Computed values

Calculations on TaW2MnB4 (Pmm2) with r2SCAN yield a mean Bader charge (Ta) of 1.34 e, a mean Bader charge (W) of 0.71 e, a mean Bader charge (Mn) of 0.75 e and a mean Bader charge (B) of -0.88 e.

Calculations on Sc4RhZn (F-43m) with r2SCAN yield a mean Bader charge (Sc) of 1.18 e, a mean Bader charge (Rh) of -2.69 e and a mean Bader charge (Zn) of -1.69 e.

Calculations on ScPd$_2$Zn$_{10}$ (Fmmm) with r2SCAN yield a mean Bader charge (Sc) of 1.58 e, a mean Bader charge (Pd) of -0.71 e and a mean Bader charge (Zn) of -0.02 e.

With r2SCAN, we obtain for SrMg$_2$Si$_2$ (P2$_1$/m) a mean Bader charge (Sr) of 1.35 e, a mean Bader charge (Mg) of 1.51 e and a mean Bader charge (Si) of -2.18 e.

With r2SCAN, we obtain for Cu6AuZn2 (C2/m) a mean Bader charge (Cu) of 0.00 e, a mean Bader charge (Au) of -0.70 e and a mean Bader charge (Zn) of 0.34 e.

Calculations on Mn$_2$GaSe$_4$ (Fd$\bar{3}$m) with r2SCAN yield a mean Bader charge (Mn) of 1.21 e, a mean Bader charge (Ga) of 1.08 e and a mean Bader charge (Se) of -0.88 e.

With r2SCAN, we obtain for Sr$_3$Au$_8$Bi (R3m) a mean Bader charge (Sr) of 1.42 e, a mean Bader charge (Au) of -0.52 e and a mean Bader charge (Bi) of -0.10 e.

Calculations on Mg$_3$CrHf$_2$N$_6$ (C2/m) with r2SCAN yield a mean Bader charge (Mg) of 1.72 e, a mean Bader charge (Cr) of 1.69 e, a mean Bader charge (Hf) of 2.36 e and a mean Bader charge (N) of -1.93 e.

Calculations on MgGa$_2$S$_4$ (R$\bar{3}$m) with r2SCAN+rVV10 yield a mean Bader charge (Mg) of 1.70 e, a mean Bader charge (Ga) of 1.31 e and a mean Bader charge (S) of -1.08 e.

With r2SCAN, we obtain for PuNi3-type ThFe3 (R-3m) a mean Bader charge (Th) of 1.17 e and a mean Bader charge (Fe) of -0.39 e.

With r2SCAN, we obtain for Y3Ru2Pd (P4/mmm) a mean Bader charge (Y) of 1.55 e, a mean Bader charge (Ru) of -1.62 e and a mean Bader charge (Pd) of -1.40 e.

Calculations on C10H22Br2N4O2 (P-1) with r2SCAN+rVV10 yield a mean Bader charge (C) of 0.48 e, a mean Bader charge (H) of 0.19 e, a mean Bader charge (O) of -1.27 e, a mean Bader charge (N) of -1.22 e and a mean Bader charge (Br) of -0.75 e.

Calculations on La2Ni4InGe3 (P-4m2) with r2SCAN yield a mean Bader charge (La) of 1.54 e, a mean Bader charge (Ni) of -0.45 e, a mean Bader charge (In) of 0.12 e and a mean Bader charge (Ge) of -0.46 e.

With r2SCAN, we obtain for Sc$_4$InGaC$_2$ (P$\bar{6}$m2) a mean Bader charge (Sc) of 1.64 e, a mean Bader charge (In) of -0.98 e, a mean Bader charge (Ga) of -1.15 e and a mean Bader charge (C) of -2.23 e.

Calculations on La$_3$Pd$_{20}$Si$_6$ (Fm$\bar{3}$m) with r2SCAN yield a mean Bader charge (La) of 1.62 e, a mean Bader charge (Pd) of -0.47 e and a mean Bader charge (Si) of 0.77 e.

With r2SCAN, we obtain for NbV$_4$In (F$\bar{4}$3m) a mean Bader charge (Nb) of 0.37 e, a mean Bader charge (V) of 0.02 e and a mean Bader charge (In) of -0.45 e.

Calculations on Ba$_6$Ag$_5$ (Immm) with r2SCAN yield a mean Bader charge (Ba) of 1.07 e and a mean Bader charge (Ag) of -1.28 e.

With r2SCAN+rVV10, we obtain for PbTe (P6$_3$/mmc) a mean Bader charge (Pb) of 0.76 e and a mean Bader charge (Te) of -0.76 e.

Calculations on Cs$_2$SrCu$_2$Cl$_6$ (C2/m) with r2SCAN+rVV10 yield a mean Bader charge (Cs) of 0.88 e, a mean Bader charge (Sr) of 1.60 e, a mean Bader charge (Cu) of 0.59 e and a mean Bader charge (Cl) of -0.76 e.

Calculations on MnGeO (Imm2) with r2SCAN yield a mean Bader charge (Mn) of 1.37 e, a mean Bader charge (Ge) of -0.02 e and a mean Bader charge (O) of -1.34 e.

Calculations on double perovskite Ba$_2$ZnMoO$_6$ with r2SCAN yield a mean Bader charge (Ba) of 1.61 e, a mean Bader charge (Zn) of 1.39 e, a mean Bader charge (Mo) of 2.82 e and a mean Bader charge (O) of -1.24 e.

With r2SCAN+rVV10, we obtain for SrSnBr$_4$ (C2/m) a mean Bader charge (Sr) of 1.58 e, a mean Bader charge (Sn) of 1.19 e and a mean Bader charge (Br) of -0.69 e.

With r2SCAN, we obtain for FeGaAl (Pmmm) a mean Bader charge (Fe) of -1.29 e, a mean Bader charge (Ga) of -0.03 e and a mean Bader charge (Al) of 1.32 e.

With r2SCAN, we obtain for Hf$_2$Ni$_2$Sn (P4/mbm) a mean Bader charge (Hf) of 1.55 e, a mean Bader charge (Ni) of -1.26 e and a mean Bader charge (Sn) of -0.57 e.